Relaxed structures from a DFT study of Cd on Ga's site next to Mn on Ga's site in GaN (P63mc)

They can include metastable forms and reference structures, such as a clean host or a free molecule. Learned potentials proposed many of the starting structures, and made any amorphous part.

A periodic cell (CdGa148MnN150, charge +1, net moment 2 μB), relaxed in HSE06:
300
Lattice="15.9242 0 0 -7.9621 13.7908 0 0 0 15.534" pbc="T T T"
Cd 0 1.813 0.021
Ga 3.223 1.814 0.008
Ga 6.385 1.838 0.004
Ga 9.538 1.838 0.004
Ga 12.7 1.814 0.008
Ga 4.79 4.599 0.003
Ga 7.962 4.6 0
Ga 11.133 4.599 0.003
Ga -3.201 7.369 0.006
Ga 0 7.37 0.009
Ga 3.201 7.369 0.006
Ga 6.374 7.356 0.002
Ga 9.549 7.356 0.002
Ga -4.774 10.101 0.002
Ga -1.594 10.115 0.001
Ga 1.593 10.115 0.001
Ga 4.773 10.101 0.002
Ga 7.962 10.114 0
Ga -6.345 12.848 -0.001
Ga 6.344 12.848 -0.001
Ga 0 12.871 -0.001
N -1.58 4.592 1.923
N 1.579 4.592 1.923
N 3.189 1.835 1.957
N 6.372 1.84 1.955
N 9.551 1.84 1.955
N 12.734 1.835 1.957
N 4.773 4.595 1.952
N 7.962 4.597 1.951
N 11.151 4.595 1.952
N -3.185 7.352 1.953
N 0 7.355 1.952
N 3.185 7.352 1.953
N 6.369 7.353 1.953
N 9.554 7.353 1.953
N -4.776 10.108 1.954
N -1.593 10.111 1.952
N 1.592 10.111 1.952
N 4.775 10.108 1.954
N 7.962 10.113 1.953
N -6.367 12.87 1.955
N -3.185 12.87 1.951
N 0 12.871 1.951
N 3.184 12.87 1.951
N 6.366 12.87 1.955
N 0 1.846 2.169
Ga 1.602 0.912 2.625
Ga 4.782 0.916 2.593
Ga 7.962 0.917 2.592
Ga 11.141 0.916 2.593
Ga 14.322 0.912 2.625
Ga 0 3.682 2.633
Ga 3.182 3.669 2.585
Ga 6.37 3.676 2.59
Ga 9.553 3.676 2.59
Ga 12.741 3.669 2.585
Ga -1.593 6.437 2.586
Ga 1.592 6.437 2.586
Ga 4.779 6.435 2.591
Ga 7.962 6.435 2.59
Ga 11.145 6.435 2.591
Ga -3.185 9.194 2.592
Ga 0 9.198 2.591
Ga 3.184 9.194 2.592
Ga 6.37 9.194 2.589
Ga 9.553 9.194 2.589
Ga -4.777 11.949 2.589
Ga 4.776 11.949 2.589
Ga -1.593 11.952 2.587
Ga 1.592 11.952 2.587
Ga 7.962 11.956 2.589
N 4.78 0.919 4.546
N 7.962 0.918 4.543
N 11.143 0.919 4.546
N 3.181 3.678 4.54
N 6.369 3.678 4.542
N 9.554 3.678 4.542
N 12.743 3.678 4.54
N -1.594 6.436 4.537
N 1.593 6.436 4.537
N 4.777 6.435 4.542
N 7.962 6.435 4.542
N 11.147 6.435 4.542
N -3.184 9.192 4.543
N 0 9.192 4.542
N 3.183 9.192 4.543
N 6.369 9.192 4.541
N 9.555 9.192 4.541
N -4.775 11.948 4.544
N 4.775 11.948 4.544
N -1.592 11.951 4.54
N 1.591 11.951 4.54
N 7.962 11.952 4.546
N 1.609 0.909 4.579
N 14.314 0.909 4.579
N 0 3.701 4.581
Ga 0 1.834 5.16
Ga 3.191 1.838 5.187
Ga 6.372 1.838 5.177
Ga 9.552 1.838 5.177
Ga 12.732 1.838 5.187
Ga -1.6 4.604 5.188
Ga 1.599 4.604 5.188
Ga 4.777 4.597 5.174
Ga 7.962 4.598 5.177
Ga 11.146 4.597 5.174
Ga -3.187 7.356 5.175
Ga 0 7.355 5.173
Ga 3.186 7.356 5.175
Ga 6.371 7.355 5.176
Ga 9.553 7.355 5.176
Ga -4.778 10.111 5.176
Ga -1.593 10.114 5.176
Ga 1.592 10.114 5.176
Ga 4.777 10.111 5.176
Ga 7.962 10.112 5.174
Ga -6.367 12.863 5.188
Ga -3.184 12.869 5.176
Ga 0 12.87 5.176
Ga 3.184 12.869 5.176
Ga 6.366 12.863 5.188
N 0 1.837 7.129
N 3.188 1.842 7.144
N 6.371 1.84 7.13
N 9.553 1.84 7.13
N 12.736 1.842 7.144
N -1.599 4.602 7.141
N 1.598 4.602 7.141
N 4.777 4.597 7.131
N 7.962 4.597 7.131
N 11.146 4.597 7.131
N -3.184 7.355 7.131
N 0 7.355 7.132
N 3.184 7.355 7.131
N 6.369 7.354 7.13
N 9.554 7.354 7.13
N -4.777 10.111 7.13
N -1.593 10.113 7.13
N 1.592 10.113 7.13
N 4.777 10.111 7.13
N 7.962 10.11 7.128
N -6.369 12.868 7.142
N -3.184 12.87 7.129
N 0 12.871 7.129
N 3.184 12.87 7.129
N 6.368 12.868 7.142
Ga 0 3.675 7.732
Ga 1.591 0.918 7.759
Ga 4.783 0.916 7.762
Ga 7.962 0.918 7.763
Ga 11.14 0.916 7.762
Ga 14.332 0.918 7.759
Ga 3.191 3.68 7.763
Ga 6.371 3.677 7.763
Ga 9.552 3.677 7.763
Ga 12.733 3.68 7.763
Ga -1.594 6.443 7.762
Ga 1.593 6.443 7.762
Ga 4.779 6.437 7.762
Ga 7.962 6.436 7.764
Ga 11.144 6.437 7.762
Ga -3.186 9.196 7.763
Ga 0 9.199 7.761
Ga 3.185 9.196 7.763
Ga 6.37 9.193 7.763
Ga 9.554 9.193 7.763
Ga -4.774 11.949 7.764
Ga 4.773 11.949 7.764
Ga 7.962 11.945 7.763
Ga -1.592 11.953 7.764
Ga 1.591 11.953 7.764
N 1.586 0.926 9.731
N 4.78 0.918 9.715
N 7.962 0.92 9.716
N 11.143 0.918 9.715
N 14.337 0.926 9.731
N 0 3.678 9.698
N 3.18 3.684 9.728
N 6.367 3.679 9.719
N 9.557 3.679 9.719
N 12.744 3.684 9.728
N -1.59 6.436 9.728
N 1.589 6.436 9.728
N 4.777 6.436 9.718
N 7.962 6.436 9.718
N 11.147 6.436 9.718
N -3.184 9.192 9.719
N 0 9.195 9.717
N 3.183 9.192 9.719
N 6.369 9.193 9.717
N 9.554 9.193 9.717
N 7.962 11.947 9.713
N -4.775 11.951 9.717
N -1.592 11.952 9.718
N 1.592 11.952 9.718
N 4.774 11.951 9.717
Ga 3.196 1.837 10.339
Ga 12.728 1.837 10.339
Ga 0 1.851 10.322
Ga -1.584 4.596 10.302
Ga 1.583 4.596 10.302
Ga -3.191 7.358 10.349
Ga 0 7.367 10.35
Ga 3.19 7.358 10.349
Ga -6.372 12.862 10.341
Ga 6.371 12.862 10.341
Ga 6.372 1.839 10.351
Ga 9.551 1.839 10.351
Ga 4.781 4.602 10.351
Ga 7.962 4.599 10.351
Ga 11.143 4.602 10.351
Ga 6.371 7.357 10.352
Ga 9.552 7.357 10.352
Ga -4.779 10.112 10.351
Ga -1.594 10.117 10.351
Ga 1.593 10.117 10.351
Ga 4.778 10.112 10.351
Ga 7.962 10.111 10.354
Ga -3.184 12.87 10.353
Ga 0 12.872 10.353
Ga 3.183 12.87 10.353
N 3.202 1.845 12.283
N 6.372 1.843 12.302
N 9.551 1.843 12.302
N 12.722 1.845 12.283
N -1.5 4.559 12.322
N 1.499 4.559 12.322
N 4.756 4.599 12.308
N 7.962 4.599 12.305
N 11.168 4.599 12.308
N -3.177 7.34 12.305
N 3.176 7.34 12.305
N 0 7.363 12.306
N 6.366 7.352 12.306
N 9.557 7.352 12.306
N -4.778 10.108 12.303
N -1.595 10.113 12.305
N 1.594 10.113 12.305
N 4.777 10.108 12.303
N 7.962 10.113 12.307
N -6.379 12.873 12.287
N -3.188 12.872 12.306
N 0 12.872 12.306
N 3.187 12.872 12.306
N 6.378 12.873 12.287
N 0 1.958 12.361
Ga 4.794 0.914 12.948
Ga 7.962 0.92 12.944
Ga 11.13 0.914 12.948
Mn 0 3.703 12.914
Ga 6.371 3.676 12.943
Ga 9.553 3.676 12.943
Ga 4.779 6.438 12.949
Ga 7.962 6.437 12.944
Ga 11.144 6.438 12.949
Ga -3.185 9.197 12.943
Ga 0 9.213 12.946
Ga 3.185 9.197 12.943
Ga 6.371 9.193 12.945
Ga 9.553 9.193 12.945
Ga -4.776 11.948 12.946
Ga 4.776 11.948 12.946
Ga -1.593 11.954 12.945
Ga 1.592 11.954 12.945
Ga 7.962 11.952 12.948
Ga 1.658 0.896 12.951
Ga 14.265 0.896 12.951
Ga 3.204 3.645 12.956
Ga 12.719 3.646 12.956
Ga -1.58 6.475 12.959
Ga 1.58 6.475 12.959
N 0 3.898 14.633
N 1.772 0.823 14.83
N 14.151 0.823 14.83
N 4.819 0.917 14.894
N 7.962 0.917 14.894
N 11.105 0.917 14.894
N 3.189 3.672 14.892
N 6.372 3.679 14.894
N 9.552 3.679 14.894
N 12.735 3.672 14.892
N 4.778 6.435 14.898
N 7.962 6.435 14.895
N 11.145 6.435 14.898
N -1.603 6.461 14.894
N 1.602 6.461 14.894
N -3.181 9.19 14.892
N 0 9.195 14.895
N 3.18 9.19 14.892
N 6.37 9.19 14.897
N 9.554 9.19 14.897
N -4.757 11.92 14.893
N -1.588 11.948 14.895
N 1.588 11.948 14.895
N 4.756 11.92 14.893
N 7.962 11.953 14.897
Ga -1.649 4.641 15.52
Ga 1.648 4.641 15.52
Ga -3.181 12.867 15.531
Ga 3.18 12.867 15.531

A periodic cell (CdGa148MnN150, net moment 3 μB), relaxed in HSE06:
300
Lattice="15.9242 0 0 -7.9621 13.7908 0 0 0 15.534" pbc="T T T"
Ga 7.958 4.589 0.01
Ga 11.149 4.591 0.007
Ga -3.18 7.354 0.008
Ga 6.361 7.356 0.01
Ga -4.776 10.118 0.008
Ga 7.958 10.118 0.007
N 9.554 1.836 1.949
N -1.592 10.114 1.949
N 4.774 10.114 1.949
N 0.001 1.84 1.951
N 3.186 1.84 1.952
N 6.369 1.839 1.952
N 12.74 1.837 1.95
N -1.59 4.596 1.95
N 1.594 4.597 1.952
N 4.779 4.598 1.953
N 7.961 4.591 1.963
N 11.146 4.591 1.962
N -3.183 7.355 1.962
N 0.001 7.355 1.951
N 3.185 7.355 1.952
N 6.364 7.357 1.963
N 9.55 7.353 1.954
N -4.777 10.115 1.962
N 1.591 10.113 1.952
N 7.957 10.116 1.962
N -6.37 12.874 1.95
N -3.184 12.872 1.951
N -0.001 12.871 1.951
N 3.183 12.871 1.951
N 6.368 12.873 1.95
Ga 1.593 0.921 2.587
Ga 4.777 0.919 2.586
Ga 7.962 0.917 2.585
Ga 11.147 0.918 2.585
Ga 14.333 0.92 2.586
Ga 0.001 3.677 2.587
Ga 3.185 3.678 2.587
Ga 6.368 3.675 2.591
Ga 9.555 3.671 2.588
Ga 12.744 3.674 2.585
Ga -1.59 6.434 2.587
Ga 1.591 6.436 2.586
Ga 4.774 6.436 2.591
Ga 7.959 6.434 2.581
Ga 11.144 6.435 2.583
Ga -3.183 9.195 2.586
Ga -0.002 9.194 2.586
Ga 3.183 9.195 2.586
Ga 6.364 9.198 2.588
Ga 9.552 9.192 2.583
Ga -4.778 11.955 2.587
Ga -1.593 11.951 2.586
Ga 1.591 11.951 2.587
Ga 4.776 11.953 2.585
Ga 7.961 11.958 2.585
N 1.595 0.922 4.54
N 4.778 0.919 4.54
N 7.962 0.917 4.539
N 11.148 0.918 4.537
N 14.334 0.921 4.538
N 0.003 3.678 4.54
N 3.188 3.68 4.541
N 6.371 3.676 4.549
N 9.554 3.67 4.54
N 12.746 3.674 4.535
N -1.591 6.433 4.538
N 1.593 6.437 4.54
N 4.777 6.438 4.549
N 7.953 6.43 4.546
N 11.139 6.434 4.548
N -3.184 9.195 4.534
N -0.002 9.194 4.539
N 3.182 9.195 4.539
N 6.363 9.198 4.54
N 9.549 9.188 4.548
N -4.779 11.955 4.538
N -1.594 11.951 4.539
N 1.591 11.951 4.54
N 4.777 11.954 4.537
N 7.962 11.96 4.535
Ga 0.002 1.84 5.176
Ga 3.186 1.839 5.176
Ga 6.371 1.833 5.176
Ga 9.556 1.83 5.177
Ga 12.742 1.836 5.174
Ga -1.59 4.596 5.177
Ga 1.594 4.598 5.176
Ga 4.778 4.597 5.179
Ga 7.968 4.586 5.168
Ga 11.152 4.585 5.165
Ga 9.543 7.349 5.16
Ga -3.182 7.357 5.165
Ga -0.002 7.355 5.175
Ga 3.18 7.359 5.176
Ga 6.363 7.365 5.168
Ga -4.774 10.115 5.165
Ga -1.594 10.112 5.177
Ga 1.589 10.113 5.176
Ga 4.77 10.119 5.177
Ga 7.954 10.124 5.165
Ga -6.369 12.874 5.177
Ga -3.185 12.87 5.175
Ga -0.002 12.868 5.176
Ga 3.184 12.871 5.174
Ga 6.368 12.875 5.174
N 0.003 1.841 7.129
N 3.19 1.842 7.129
N 6.374 1.837 7.128
N 9.559 1.822 7.128
N 12.742 1.832 7.125
N -1.589 4.597 7.129
N 1.598 4.6 7.129
N 4.788 4.603 7.133
N 7.998 4.581 7.142
N 11.157 4.569 7.106
N -3.187 7.358 7.108
N -0.001 7.356 7.126
N 3.185 7.36 7.128
N 6.373 7.394 7.143
N -4.776 10.11 7.108
N -1.597 10.111 7.13
N 1.587 10.113 7.129
N 4.764 10.126 7.128
N 7.942 10.136 7.106
N -6.368 12.875 7.129
N -3.184 12.87 7.126
N -0.003 12.868 7.129
N 3.181 12.869 7.127
N 6.365 12.877 7.125
N 9.501 7.323 7.165
Mn 7.942 6.424 7.734
Ga 1.596 0.922 7.767
Ga 4.777 0.916 7.766
Ga 7.964 0.912 7.767
Ga 11.153 0.912 7.766
Ga 14.335 0.921 7.766
Ga 0.004 3.679 7.767
Ga 3.187 3.679 7.767
Ga 6.368 3.669 7.772
Ga 9.585 3.652 7.768
Ga 12.751 3.666 7.768
Ga -1.593 6.436 7.768
Ga 1.59 6.437 7.766
Ga 4.768 6.439 7.773
Ga 11.182 6.393 7.76
Ga -3.192 9.19 7.766
Ga -0.005 9.194 7.767
Ga 3.18 9.199 7.767
Ga 6.362 9.233 7.768
Ga 9.534 9.245 7.76
Ga -1.595 11.948 7.767
Ga -4.778 11.951 7.768
Ga 1.59 11.951 7.765
Ga 4.774 11.962 7.766
Ga 7.958 11.968 7.769
N 7.739 6.308 9.502
N 11.316 6.324 9.647
N 9.543 9.396 9.647
N 1.595 0.927 9.718
N 4.776 0.919 9.717
N 7.963 0.914 9.72
N 11.15 0.913 9.719
N 14.335 0.922 9.717
N 6.349 3.644 9.717
N 12.765 3.641 9.717
N 0.007 3.676 9.718
N 3.184 3.677 9.718
N 9.567 3.665 9.717
N -1.558 6.433 9.716
N 1.592 6.435 9.717
N 4.737 6.435 9.717
N -3.19 9.191 9.718
N -0.001 9.196 9.719
N 3.18 9.198 9.72
N 6.364 9.211 9.717
N -4.762 11.984 9.716
N -1.592 11.951 9.719
N 1.591 11.952 9.718
N 4.773 11.958 9.72
N 7.943 11.993 9.717
Ga 7.951 4.536 10.327
Ga -3.162 7.34 10.349
Ga 6.311 7.377 10.328
Ga -4.779 10.14 10.349
Ga 0.002 1.84 10.354
Ga 3.186 1.839 10.354
Ga 6.365 1.818 10.359
Ga 9.559 1.826 10.358
Ga 12.747 1.825 10.359
Ga -1.587 4.595 10.351
Ga 1.593 4.598 10.354
Ga 4.772 4.594 10.354
Ga 11.182 4.573 10.355
Ga 0.008 7.357 10.357
Ga 3.164 7.362 10.359
Cd 9.549 7.352 10.354
Ga -1.599 10.11 10.354
Ga 1.587 10.116 10.356
Ga 4.768 10.124 10.358
Ga 7.959 10.156 10.355
Ga -6.369 12.877 10.351
Ga -3.18 12.878 10.357
Ga -0.001 12.866 10.356
Ga 3.181 12.869 10.357
Ga 6.362 12.885 10.359
N 0.001 1.839 12.308
N 3.187 1.84 12.308
N 6.37 1.836 12.31
N 9.553 1.839 12.31
N 12.74 1.834 12.312
N -1.591 4.596 12.307
N 1.594 4.598 12.308
N 4.778 4.597 12.306
N 7.959 4.605 12.28
N 11.152 4.593 12.311
N 6.375 7.349 12.28
N -3.185 7.351 12.309
N 0.002 7.356 12.311
N 3.183 7.357 12.31
N -4.781 10.115 12.309
N -1.596 10.112 12.308
N 1.591 10.114 12.309
N 4.776 10.112 12.31
N 7.961 10.12 12.311
N -6.37 12.873 12.307
N -3.183 12.874 12.31
N -0.001 12.87 12.309
N 3.182 12.87 12.31
N 6.366 12.874 12.312
N 9.546 7.35 12.515
Ga 1.593 0.92 12.942
Ga 4.776 0.919 12.947
Ga 7.962 0.917 12.945
Ga 11.147 0.919 12.945
Ga 14.333 0.92 12.947
Ga 0 3.678 12.942
Ga 3.185 3.678 12.944
Ga 6.37 3.677 12.937
Ga 9.557 3.684 12.936
Ga 12.742 3.675 12.945
Ga -1.594 6.436 12.943
Ga 1.591 6.436 12.947
Ga 4.777 6.437 12.937
Ga -3.192 9.19 12.941
Ga -0.003 9.194 12.943
Ga 3.183 9.196 12.945
Ga 6.376 9.193 12.936
Ga -1.594 11.95 12.943
Ga -4.778 11.951 12.943
Ga 1.591 11.951 12.945
Ga 4.777 11.953 12.946
Ga 7.961 11.956 12.946
Ga 7.954 6.431 12.979
Ga 11.152 6.43 12.974
Ga 9.552 9.201 12.974
N 1.593 0.921 14.896
N 4.777 0.92 14.899
N 7.961 0.918 14.898
N 11.146 0.919 14.898
N 14.333 0.92 14.899
N 0.002 3.678 14.896
N 3.186 3.679 14.897
N 6.37 3.676 14.892
N 9.551 3.679 14.894
N 12.741 3.674 14.9
N -1.59 6.435 14.899
N 1.593 6.435 14.899
N 4.775 6.437 14.892
N 7.94 6.423 14.932
N 11.161 6.425 14.932
N -3.187 9.193 14.9
N -0.001 9.194 14.897
N 3.183 9.194 14.898
N 6.369 9.19 14.894
N 9.552 9.211 14.932
N -4.776 11.955 14.899
N -1.593 11.952 14.897
N 1.591 11.952 14.898
N 4.776 11.952 14.898
N 7.96 11.955 14.9
Ga 0.001 1.84 15.532
Ga 3.185 1.839 15.532
Ga 6.369 1.838 15.531
Ga 9.554 1.839 15.529
Ga 12.74 1.837 15.532
Ga -1.591 4.597 15.531
Ga 1.593 4.597 15.532
Ga 4.779 4.598 15.53
Ga 0 7.355 15.532
Ga 3.184 7.355 15.531
Ga 9.553 7.354 15.518
Ga -1.594 10.112 15.53
Ga 1.59 10.113 15.532
Ga 4.777 10.113 15.529
Ga -6.369 12.873 15.531
Ga -3.185 12.872 15.532
Ga -0.001 12.87 15.532
Ga 3.183 12.871 15.532
Ga 6.369 12.873 15.532

A periodic cell (CdGa148MnN150, charge -1, net moment 4 μB), relaxed in HSE06:
300
Lattice="15.9242 0 0 -7.9621 13.7908 0 0 0 15.534" pbc="T T T"
Ga 3.183 1.839 0
Ga 6.368 1.837 0.002
Ga 1.591 4.596 0
Ga 4.776 4.597 0.003
Ga 7.957 4.591 0.01
Ga 11.148 4.591 0.002
Ga -3.182 7.354 -0.001
Ga 3.182 7.355 0.002
Ga 6.361 7.355 0.01
Ga -4.777 10.116 -0.001
Ga 1.59 10.113 0
Ga 7.957 10.117 0.002
Ga -0.002 12.87 0
Ga 3.183 12.871 0
N 12.74 1.837 1.95
N -1.589 4.596 1.947
N 0.003 7.356 1.95
N 9.554 7.355 1.945
N -1.589 10.116 1.946
N -6.369 12.875 1.947
N -3.182 12.874 1.95
N 6.368 12.874 1.95
N 0.001 1.84 1.951
N 3.186 1.841 1.953
N 6.371 1.84 1.955
N 9.555 1.836 1.95
N 1.595 4.597 1.953
N 4.779 4.599 1.957
N 7.962 4.593 1.961
N 11.149 4.589 1.953
N -3.178 7.357 1.95
N 3.186 7.356 1.955
N 6.366 7.358 1.961
N -4.772 10.119 1.95
N 1.593 10.114 1.953
N 4.775 10.115 1.95
N 7.956 10.119 1.953
N 0.001 12.872 1.953
N 3.184 12.871 1.952
Ga 1.594 0.921 2.588
Ga 4.779 0.921 2.589
Ga 7.963 0.92 2.59
Ga 11.147 0.92 2.587
Ga 14.333 0.92 2.587
Ga 0.002 3.678 2.588
Ga 3.188 3.68 2.592
Ga 6.372 3.679 2.598
Ga 9.555 3.675 2.589
Ga 12.743 3.676 2.585
Ga -1.589 6.435 2.584
Ga 1.594 6.437 2.589
Ga 4.779 6.438 2.598
Ga 7.964 6.437 2.59
Ga 11.149 6.435 2.573
Ga -3.182 9.196 2.581
Ga 0 9.194 2.587
Ga 3.185 9.195 2.59
Ga 6.367 9.196 2.589
Ga 9.555 9.196 2.573
Ga -4.776 11.956 2.584
Ga -1.592 11.952 2.587
Ga 1.592 11.952 2.589
Ga 4.778 11.953 2.587
Ga 7.962 11.956 2.585
N 1.596 0.924 4.54
N 4.78 0.923 4.54
N 7.964 0.92 4.542
N 11.15 0.919 4.539
N 14.335 0.922 4.538
N 0.005 3.679 4.54
N 3.191 3.681 4.545
N 6.375 3.681 4.549
N 9.558 3.673 4.536
N 12.749 3.674 4.533
N -1.582 6.433 4.532
N 1.597 6.437 4.54
N 4.783 6.439 4.549
N 7.966 6.438 4.545
N 11.16 6.431 4.52
N -3.178 9.198 4.527
N 0.002 9.195 4.539
N 3.186 9.196 4.542
N 6.367 9.2 4.536
N 9.556 9.208 4.521
N -4.775 11.963 4.532
N -1.591 11.954 4.539
N 1.593 11.953 4.541
N 4.778 11.955 4.539
N 7.963 11.963 4.533
Ga 0.002 1.841 5.177
Ga 3.189 1.842 5.179
Ga 6.373 1.841 5.182
Ga 9.558 1.839 5.181
Ga 12.742 1.839 5.176
Ga -1.589 4.598 5.176
Ga 1.597 4.599 5.179
Ga 4.785 4.602 5.188
Ga 7.974 4.598 5.193
Ga 11.152 4.592 5.163
Ga -3.176 7.358 5.161
Ga 0.004 7.356 5.176
Ga 3.189 7.357 5.182
Ga 6.377 7.366 5.193
Ga 9.573 7.366 5.158
Ga -4.771 10.12 5.161
Ga -1.592 10.114 5.176
Ga 1.593 10.114 5.178
Ga 4.779 10.117 5.182
Ga 7.96 10.121 5.163
Ga -6.367 12.874 5.176
Ga -3.183 12.875 5.176
Ga 0 12.872 5.178
Ga 3.186 12.873 5.177
Ga 6.371 12.874 5.176
N 0.003 1.841 7.129
N 3.188 1.842 7.131
N 6.37 1.832 7.131
N 9.563 1.821 7.132
N 12.743 1.834 7.127
N 7.989 4.546 7.139
N -1.587 4.597 7.128
N 1.597 4.598 7.131
N 4.786 4.603 7.138
N 11.157 4.575 7.103
N -3.156 7.363 7.1
N 0.006 7.357 7.126
N 3.179 7.359 7.131
N 6.339 7.404 7.139
N 9.604 7.384 7.081
N -4.756 10.134 7.1
N -1.588 10.116 7.127
N 1.591 10.115 7.13
N 4.766 10.13 7.132
N 7.948 10.133 7.103
N -6.367 12.877 7.128
N -3.18 12.876 7.126
N 0 12.87 7.13
N 3.183 12.871 7.129
N 6.367 12.878 7.127
Ga 11.176 6.424 7.731
Ga 9.559 9.225 7.731
Ga 1.595 0.922 7.767
Ga 4.779 0.919 7.767
Ga 7.964 0.918 7.768
Ga 11.152 0.915 7.767
Ga 14.334 0.921 7.766
Ga 0.003 3.679 7.767
Ga 3.192 3.682 7.769
Ga 6.381 3.675 7.777
Ga 9.573 3.664 7.77
Ga 12.743 3.675 7.766
Ga -1.587 6.438 7.766
Ga 1.593 6.438 7.767
Ga 4.78 6.447 7.777
Mn 7.974 6.443 7.78
Ga -3.188 9.192 7.756
Ga -0.001 9.194 7.765
Ga 3.184 9.196 7.768
Ga 6.367 9.217 7.77
Ga -4.773 11.956 7.766
Ga -1.593 11.952 7.765
Ga 1.592 11.952 7.765
Ga 4.776 11.96 7.767
Ga 7.962 11.957 7.766
N 7.686 6.277 9.621
N 11.314 6.328 9.63
N 9.544 9.392 9.63
N 1.59 0.923 9.719
N 4.769 0.911 9.719
N 7.96 0.911 9.722
N 11.147 0.912 9.722
N 14.332 0.92 9.718
N 6.331 3.623 9.725
N 12.759 3.641 9.716
N 0.002 3.674 9.719
N 3.175 3.672 9.721
N 9.553 3.666 9.726
N -1.561 6.433 9.716
N 1.58 6.433 9.719
N 4.71 6.43 9.725
N -3.188 9.192 9.711
N -0.002 9.195 9.719
N 3.176 9.197 9.722
N 6.358 9.199 9.726
N -4.764 11.982 9.716
N -1.592 11.95 9.719
N 1.59 11.951 9.719
N 4.771 11.956 9.722
N 7.94 11.988 9.716
Ga -1.594 4.595 10.347
Ga 11.168 4.581 10.343
Ga -3.174 7.339 10.338
Cd 9.508 7.329 10.318
Ga -4.786 10.131 10.338
Ga -1.602 10.108 10.35
Ga 7.958 10.14 10.343
Ga -6.372 12.871 10.347
Ga -0.002 1.838 10.353
Ga 3.182 1.836 10.354
Ga 6.357 1.811 10.36
Ga 9.554 1.833 10.357
Ga 12.743 1.827 10.357
Ga 7.921 4.538 10.354
Ga 1.588 4.596 10.354
Ga 4.768 4.592 10.353
Ga 6.298 7.349 10.353
Ga 0.001 7.356 10.356
Ga 3.154 7.358 10.36
Ga 1.587 10.115 10.355
Ga 4.771 10.117 10.357
Ga -3.184 12.873 10.356
Ga -0.002 12.866 10.355
Ga 3.18 12.869 10.357
Ga 6.361 12.881 10.357
N -0.002 1.838 12.308
N 3.183 1.837 12.31
N 6.365 1.829 12.315
N 9.551 1.834 12.312
N 12.737 1.833 12.312
N -1.594 4.595 12.305
N 1.59 4.597 12.31
N 4.772 4.594 12.311
N 7.952 4.587 12.311
N 11.147 4.592 12.307
N -3.189 7.35 12.303
N -0.002 7.355 12.311
N 3.174 7.357 12.315
N 6.356 7.352 12.311
N -4.784 10.113 12.303
N -1.597 10.111 12.306
N 1.588 10.113 12.31
N 4.771 10.113 12.312
N 7.957 10.117 12.307
N -6.373 12.872 12.305
N -3.186 12.87 12.311
N -0.002 12.868 12.31
N 3.181 12.869 12.311
N 6.364 12.873 12.312
N 9.539 7.347 12.501
Ga 1.59 0.917 12.941
Ga 4.773 0.915 12.948
Ga 7.96 0.916 12.946
Ga 11.144 0.918 12.945
Ga 14.33 0.919 12.945
Ga -0.004 3.677 12.941
Ga 3.182 3.676 12.944
Ga 6.363 3.671 12.947
Ga 9.553 3.68 12.939
Ga 12.736 3.676 12.94
Ga -1.599 6.436 12.938
Ga 1.586 6.435 12.948
Ga 4.768 6.434 12.946
Ga -3.196 9.188 12.933
Ga -0.006 9.193 12.942
Ga 3.181 9.194 12.946
Ga 6.371 9.192 12.939
Ga -4.781 11.947 12.938
Ga -1.596 11.948 12.942
Ga 1.589 11.95 12.945
Ga 4.775 11.951 12.945
Ga 7.959 11.95 12.94
Ga 7.947 6.427 12.972
Ga 11.142 6.431 12.962
Ga 9.548 9.192 12.962
N 1.592 0.921 14.896
N 4.775 0.919 14.901
N 7.96 0.917 14.9
N 11.146 0.918 14.898
N 14.332 0.92 14.898
N 0 3.677 14.896
N 3.183 3.677 14.899
N 6.364 3.672 14.901
N 9.552 3.676 14.898
N 12.741 3.673 14.896
N -1.59 6.435 14.894
N 1.591 6.434 14.901
N 4.77 6.434 14.901
N 7.939 6.423 14.929
N 11.16 6.425 14.923
N -3.186 9.193 14.892
N -0.001 9.194 14.896
N 3.182 9.194 14.9
N 6.367 9.193 14.898
N 9.551 9.211 14.923
N -4.777 11.955 14.894
N -1.593 11.952 14.896
N 1.591 11.951 14.899
N 4.775 11.952 14.898
N 7.959 11.956 14.896
Ga 0 1.839 15.532
Ga 9.553 1.839 15.532
Ga 12.739 1.838 15.531
Ga -1.593 4.596 15.528
Ga -0.002 7.355 15.531
Ga 9.55 7.353 15.513
Ga -1.596 10.112 15.528
Ga 4.776 10.112 15.532
Ga -6.371 12.871 15.528
Ga -3.186 12.871 15.531
Ga 6.368 12.872 15.531
